According to HSE06-D3(BJ)//r2SCAN+rVV10, the reaction O-H* + O-Cu(dmap)* → (O)2Cu* + Hdmap (later ligand exchange; following O-H* + Cu(dmap)2 → O-Cu(dmap)* + Hdmap; the grafted Cu is bonded to one O of the surface; dmap = 1-dimethylamino-2-propoxo) on amorphous SiO2 with 4.1 OH per nm² (1.45 nm² cell) (remark: r2SCAN+rVV10 missed its lab check on barriers; may be largely strain; one patch of a glass that a learned potential made) has an activation energy from the start of the reaction path of 0.20 eV, a reverse activation energy from the adsorbed products of 0.41 eV and an overall energy barrier including desorption (largest rise from any state to a later one) of 2.88 eV.

At the one-shot HSE06 on r2SCAN+rVV10 orbitals and geometries level, a T-phase (P42/nmc) Hf0.5Zr0.5O2 (101) film with 6 layers of metal ions and vacuum on both sides (indexed on a 3.6 × 3.6 × 5.2 Å cell, Hf and Zr in alternate planes, 1×2 cell, bare, doped with 2 Y for Hf and 1 O vacancy per 90 Å² cell, dopants in the second cation layer at the face with the lower vacuum level before doping) (remark: not checked against measurements; the k-mesh can miss a band edge) shows an ionisation energy at the face with the higher vacuum level before doping of 8.03 eV, an ionisation energy at the face with the lower vacuum level before doping of 7.68 eV, an electron affinity of the surface that had the higher vacuum level before doping of 2.34 eV, a χ at the face whose vacuum level was lower before doping of 1.99 eV and a calculated E_gap (counting any surface states) of 5.69 eV.

According to HISS, the Al-Al pair (Al_{Hf}–Al_{Hf}) in monoclinic hafnium(IV) oxide (total magnetic moment 1 μB for q = -1 and 0 μB for q = -2, metastable configuration at q = -2) (remark: one charge is never the lowest (negative U); one vibration describes it poorly; the carrier changes its orbital on the way; the host also self-traps holes; such barriers missed their lab check, and real ones can be far lower) has a Marcus hole-capture barrier, q = -2 of 0.00 eV.

According to r²SCAN, cleavage on the (10-14) plane of AlN [P63mc] (wurtzite structure, cut between atomic planes 0.38 Å apart, with Al outermost on both sides) (remark: on a k-mesh that may miss the band edges) has a calculated band-gap energy at an unrelaxed cleavage opening of 1.4 Å of 0.09 eV, a calculated band-gap energy at an unrelaxed cleavage opening of 1.9 Å of 0.35 eV, a calculated band-gap energy at an unrelaxed cleavage opening of 2.6 Å of 0.06 eV and a calculated band-gap energy at an unrelaxed cleavage opening of 3.6 Å of 0.00 eV.

According to r2SCAN-D4/SMD//B3LYP-D4, H2PO4⁻-mediated Si–N bond breaking in the Si(NH2)2F-N(SiH3)2 cluster model of silicon nitride in water (3 extra explicit H2O, [etchant] = 1 M, associative pathway) (remark: this method missed its lab check) has a free energy of adduct intermediate IM3 with respect to the isolated reactants at 25 °C of -65.8 kJ/mol, a relative Gibbs energy of intermediate 4 (adduct, 25 °C, separated reactants taken as zero) of -30.7 kJ/mol, a Gibbs free energy of the fifth transition state (Si–N bond cleavage) relative to the separated reactants at 25 °C of -23.4 kJ/mol and a G_rel of the product complex (25 °C, reference: infinitely separated reactants) of -64.9 kJ/mol.

At the r²SCAN level, the F-Sc pair (F_{O}–Sc_{Zr}) in monoclinic zirconium(IV) oxide (charge-state-specific ground-state geometry) (remark: not checked against measurements) shows a defect relaxation volume for q = 0 of -0.3 Å³, a dE_f/dε for biaxial strain in the (001) plane, tension positive, q = 0 of 18 meV/% and a ∂E_form/∂ε for [100] uniaxial loading with free lateral relaxation, tensile strain positive, charge 0 of -7 meV/%.

At the optB88-vdW//rev-vdW-DF2 level, RuCl4 on Cl-precovered Ru(0001) (5.9 Cl/nm²) (1.02 nm² surface supercell) (remark: the same calculation in rev-vdW-DF2 missed its lab check on clean surfaces; an adsorbed state may be short-lived; it may split as it lands) shows a change in adsorbate binding energy from the clean surface (positive = weakened, negative = strengthened) of 3.06 eV.

According to ωB97M-V//ωB97X-D3(BJ), the homogeneous gas reaction ReF6 + CH3 → ReF5 + CH3F (abstraction route) has an Eckart tunnelling factor κ at 100 °C for the highest TS of 1.1, an Eckart tunnelling factor κ at 200 °C for the highest TS of 1.1, an Eckart tunnelling factor κ at 300 °C for the highest TS of 1 and an Eckart tunnelling factor κ at 400 °C for the highest TS of 1.

According to r²SCAN, a Zn atom (bonded to 4 O; 3.35 Å from the defect) at interstitial H (charge +1; as a hydroxyl; nearest metals In at 2.7 Å, In at 2.8 Å, Zn at 2.9 Å, Zn at 2.9 Å and Ga at 3.1 Å) in amorphous phase of In-Ga-Zn-O with 1:1:2 cation stoichiometry (remark: such values missed their lab check; a learned potential made the glass) has a QCC C_Q for Zn-67 of -17.9 MHz and an EFG asymmetry parameter η of 0.68.

At the HSE level, Sc on Ga's site next to a vacancy of N in wurtzite GaN [P63mc] (in its lowest form at each charge) (remark: not checked against measurements) shows a trap level Et − Ev (+1/0) of 2.69 eV, a pressure coefficient of the energy separation from the VBM up to the (+1/0) level of -4 meV/GPa and a d[EC − ε(+1/0)]/dP of 42 meV/GPa.

At the r2SCAN on HSE06 geometries level, the Be-Sc pair (Be_{Si}–Sc_{Si}) in 4H-carborundum (4H polytype, charge -2, spin 1/2, on the hexagonal site of Si and the quasi-cubic site of Si, about Cs symmetry, nucleus: Si with 4 C at 1.86 to 1.89 Å, 4.5 Å from the atom with the most spin, mean of 2 alike) (remark: the isotropic part lacks core polarization) shows an isotropic hyperfine constant a(²⁹Si) of -9.25 MHz and an anisotropic HF interaction constant b for ²⁹Si (defined by A∥ = a + 2b) of -1.79 MHz.

According to r2SCAN+rVV10 on rescaled rev-vdW-DF2 geometries, substitutional Nb at the W site 1.2 Å below the Si-terminated (112) surface of tetragonal WSi2 (remark: the same calculation in rev-vdW-DF2 missed its lab check on pure metals) has an E_f(Nb_W) with respect to solid Nb and W of -0.58 eV and a segregation energy ΔE_seg referenced to a like site 5.1 Å beneath the surface (negative values favour this site) of -0.28 eV.

According to a mean-field microkinetic model on optB88-vdW//rev-vdW-DF2 (worse than guessing on published processes), thermal ALD of W on W(110) from W((CH3)3CN)2(N(CH3)2)2, then O2, then H2 (doses: 10 Pa for 2 s then 100 Pa for 10 s then 100 Pa for 10 s, with 5 s purges) (remark: this model missed its lab check; the model has no sink for the precursor's carbon, so any that stays limits growth; saturation is unsure, as dense layers rebuild the surface; no growth of W, with solid W17O47 favoured; that may be false, as this functional puts deposition too far uphill) has a net W loading per cycle at T = 100 °C of 0.00 atoms/nm², a net W loading per cycle at T = 200 °C of 0.00 atoms/nm² and a net W loading per cycle at T = 300 °C of 0.00 atoms/nm².

According to G0W0@ωB97X-D3(BJ)//ωB97X-D3(BJ), gaseous CH4 (name: methane) has a binding energy of occupied level 1 counted down from the HOMO, degenerate levels counted once of 14.4 eV.

According to DD-r2SCAN, Ti on Hf's site in HfZrO4 [Pc] (net spin 2 μB at charge +2 and 1 μB at charge +1) (remark: the same atoms are lower as another defect; such values missed their lab check) has an effective phonon energy ħΩ in charge state +2, along the +2/+1 configuration coordinate of 32 meV, a structural relaxation energy of the q = +1 state from the atomic positions of the q = +2 state of 1.38 eV, a Huang-Rhys parameter for charge state +1, from the relaxed geometry of charge state +2 of 36, an effective phonon energy ħΩ in charge state +1, along the +2/+1 configuration coordinate of 34 meV and a luminescence band width at 0 K for capture of an electron by the defect with charge +2 of 0.57 eV.

At the r2SCAN+rVV10 level, a bilayer of α-In2Se3-type In2Te3 (fourfold side down) on α-In2Se3-type In2Te3 (fourfold side up) in AcBbA AcCbA stacking (sites lettered from the bottom, anions in capitals) (remark: not checked against measurements) shows an energy relative to AcBbA BaAcB stacking of 101.13 meV per unit cell and a vertical distance between the nearest atomic planes of adjacent layers of 4.259 angstrom.

According to PBEsol on rescaled r2SCAN geometries, an isolated 1.07 nm thick (001) slab of titanium disilicide (TiSi2) [No. 63] (6 atomic layers thick, [1-10] transport direction, T = 300 K) (remark: not checked against measurements) has a Sharvin conductance per unit width with EF shifted by -0.2 eV of 5.62 G₀/nm, a Sharvin conductance per unit width with EF shifted by -0.1 eV of 4.79 G₀/nm, a Sharvin conductance per unit width with EF shifted by +0.1 eV of 3.25 G₀/nm and a Sharvin conductance per unit width with EF shifted by +0.2 eV of 3.36 G₀/nm.

Experimentally, GaP (zincblende, F-43m) has a defect level below the conduction band of 65 meV, or 0.065 eV (for Sn, donor). At the HSE level, a Sn atom occupying a P lattice site (Sn_{P}) in zincblende gallium monophosphide (charge-state-specific ground-state geometry) (remark: the spin is unsure; not checked against measurements) shows a trap level Et − Ev (+1/0) of 0.20 eV, a pressure coefficient of the energy separation from the VBM up to the (+1/0) level of -7 meV/GPa and a d[EC − ε(+1/0)]/dP of -13 meV/GPa.

At the r2SCAN+rVV10 level, the reaction I* + H* → HI(g) (recombinative desorption) at two bonded surface atoms (Ge-I and Sn-H) on Ge(110) surface with all other surface sites capped by H (surface cell area 1.36 nm²) shows a transition-state interatomic distance of the I–H bond made in the reaction of 1.71 angstrom, a TS bond length of the Sn–H bond that is cleaved of 2.45 angstrom, a TS bond length of the Ge–I bond that is cleaved of 2.96 angstrom and a lower bound on the imaginary mode frequency at the first-order saddle point of 73 cm-1.

According to r²SCAN, an added helium atom in amorphous Ta2N (in one cell, at the highest saddle of the easiest endless path, with nearby atoms Ta 1.91, Ta 1.95, N 2.13, Ta 2.21 Å away) (remark: a learned potential made the glass) has a Bader effective charge of He of -0.16 e, an approximate V̄_He per atom of 5.7 Å³ and a largest displacement of any host atom (here Ta) of 0.49 angstrom.

At the rev-vdW-DF2 level, the reaction Ni(tmeda)Cl2* → NiCl2* + tmeda* on Ni/Si-terminated NiSi(010) (axes b < a < c) (tmeda: tetramethylethylenediamine) (remark: the surface itself rearranges; it probably has a faster way to split; further bonds break past the saddle) shows a Ni-N bond length in the transition state (breaking bond) of 3.16 angstrom, a rigid-slab imaginary frequency at the first-order saddle point, given as a positive number of 59 cm-1, a net atomic Bader charges summed over the adsorbate in the transition state of -0.79 e and a ZPVE correction to the forward barrier height of -0.11 eV.

According to binary-encounter-Bethe (BEB) theory on G0W0 levels//ωB97X-D3(BJ), gaseous GaBrI (name: bromoiodogallium) (remark: not checked against measurements) has an energy of the electron-impact ionisation cross-section maximum of 58 eV.

According to r2SCAN ΔSCF, an O atom (neighbours Ga at 1.82 Å (which has 3 O), Ga at 1.86 Å (5 O), Zn at 2.02 Å (5 O); 2.86 Å from the defect) at interstitial H (charge -1; as H on metal; nearest metals Ga at 1.6 Å, Zn at 1.8 Å, Ga at 2.8 Å, Ga at 2.9 Å and In at 3.1 Å) in amorphous phase of In-Ga-Zn-O with 1:4:1 cation stoichiometry (remark: not checked against measurements; a learned potential made the glass; usually not the lowest form at this charge; includes a lasting rearrangement of the glass; without the cell's charged background, about 0.2 eV higher per unit of positive charge) has a core-electron binding energy shift ΔCEBE of O 1s from the O mean in the defect-free film of -0.57 eV.

According to r2SCAN-D4//ωB97X-D3(BJ), the reactant complex of the gas-phase ligand exchange Cu(dmap)2 + BCl3 → Cu(dmap)Cl + BCl2OCH(CH2N(CH3)2)(CH3) (doublet; dmap: 1-dimethylamino-2-propoxide) (remark: not checked against measurements) has an enthalpy minus the summed enthalpies of the isolated reactants, all at 298 K of -162.9 kJ/mol.

According to ωB97M-V/SMD//B3LYP-D4, the aqueous cleavage of the Ge-Si bond of GeH(SiH3)(OH)-SiH3 (a cluster model of SiGe) by OH⁻ with N(CH3)4⁺ (3 further explicit waters, etchant at 1 mol/L, its parts already together, direct path with no adduct) (remark: this method missed its lab check; the change with temperature is unreliable; ωB97M-V's barriers for Ge and SiGe are far above those from measured etch rates) has a ΔG‡ at 80 °C (maximum rise in G from the reactants or any prior minimum) of 90.9 kJ/mol and a log10(k_Eyring/s⁻¹) per bond at 80 °C with 1 mol/L pre-associated etchant of -0.6.

According to optB88-vdW//rev-vdW-DF2, the reaction MoHCp2Cl* → MoCp2Cl* + H* on Mo(110) (remark: the same calculation in rev-vdW-DF2 missed its lab check; an adsorbate's ring lies on the surface, and has nearly left its metal) has a forward barrier Ea,fwd, referenced to the adsorbed reactant of 0.24 eV.

According to LAK on r2SCAN geometries, an H atom (neighbours Ga at 1.65 Å (which has 3 O), Zn at 1.75 Å (3 O); nearest O at 2.54 and 2.62 Å) at an O vacancy holding two H (charge 0; as two H on metals; the missing O was bonded to 2 In, 1 Ga and 1 Zn; nearest metals Zn at 1.7 Å, Ga at 2.0 Å, In at 2.8 Å, In at 2.8 Å and In at 3.2 Å) in amorphous phase of In-Ga-Zn-O with 3:2:1 cation stoichiometry (remark: such values missed their lab check, which had only other elements; a learned potential made the glass; includes a lasting rearrangement of the glass) has an electric quadrupole coupling constant C_Q of the ²H nucleus of 0.089 MHz and an EFG asymmetry parameter η of 0.08.

At the RPBE + harmonic transition-state theory on rescaled r2SCAN geometries and vibrations level, S_{i} migration in titanium trialuminide (TiAl3) [No. 139] (fastest direction, in the (001) plane, at 1 bar S2, assuming a dilute solution and no compound formation) (remark: not checked against measurements; one saddle of the network is mostly a move of host atoms, with an assumed prefactor) shows a base-10 logarithm of the permeability in atoms per meter per second at 100 °C of -12.5, a base-10 logarithm of the permeability in atoms per meter per second at 400 °C of 0.6 and a base-10 logarithm of the permeability in atoms per meter per second at 800 °C of 6.8.

According to LAK on r2SCAN geometries, an O atom (bonded to 3 Ga; 3.48 Å from the defect) at an O vacancy holding one H (charge +1; as H on metal; the missing O was bonded to 3 Ga; nearest metals Ga at 1.8 Å, Ga at 2.1 Å, Ga at 2.9 Å, Ga at 3.1 Å and Ga at 3.7 Å) in amorphous Ga-Zn oxide (Ga:Zn = 5:1) (remark: such values missed their lab check; a learned potential made the glass; includes a lasting rearrangement of the glass) has a C_Q(¹⁷O) of 4.93 MHz.

At the ωB97M-V/C-PCM//B3LYP-D4 level, aqueous-phase Si–Cl bond cleavage by H2O in a Si(SiH3)3–Cl cluster representing silicon after halogen etching (without additional explicit water molecules, etchant 1 mol L⁻¹, direct path (no adduct)) (remark: this method missed its lab check) shows a ΔG‡ at 25 °C (maximum rise in G from the reactants or any prior minimum) of 104.5 kJ/mol and a log10 of the per-bond transition state theory rate in s⁻¹ at 25 °C in pure H2O of -5.5.

According to HSE06 on r2SCAN geometries, an O atom (neighbours Ga at 1.90 Å (which has 4 O), Zn at 1.99 Å (4 O), Zn at 2.00 Å (4 O), Zn at 2.04 Å (3 O); 3.24 Å from the defect) at an O vacancy with one H 2.5 Å away (charge 0; as H on metal; the missing O was bonded to 1 Ga and 2 Zn; the metals nearest to the vacant site are Ga at 1.6 Å, Zn at 1.7 Å, Zn at 2.3 Å, Ga at 3.2 Å and Ga at 3.4 Å) in non-crystalline Ga-Zn oxide of metal composition Ga:Zn = 1:1 (remark: not checked against measurements; a learned potential made the glass; this form is never the stable one in HSE06) has a ¹⁷O Fermi contact term of -27.3 MHz, a ¹⁷O hyperfine tensor eigenvalue closest to zero of -19.8 MHz, a principal ¹⁷O HFCC (middle in magnitude) of -19.9 MHz and an oxygen-17 principal hyperfine parameter A of largest magnitude of -42.2 MHz.

At the rev-vdW-DF2//r2SCAN+rVV10 level, the etch step *Al + *OH + HCl(g) + H2O(g) → *Al-Cl + H2O(g) + H2O(g) (HCl turning OH into H2O, with H2O as the proton's relay) on hydroxylated α-Al2O3(0001) with 5.1 μ1-OH and 5.1 μ-OH per nm² (1.37 nm² supercell) (remark: not checked against measurements; a higher saddle may lie on the way; the saddle covers only a later part of the step) shows an activation energy relative to the start of the reaction path of 0.28 eV, an ETS (relative to separated reactants) of -1.66 eV and an overall energy barrier (largest increase from any state to a subsequent one, including desorption) of 1.73 eV.